intermetallic Pr3Sn (space group Pm-3m, No. 221) / HSE06 / magnetic moment: 2.07 μB/atom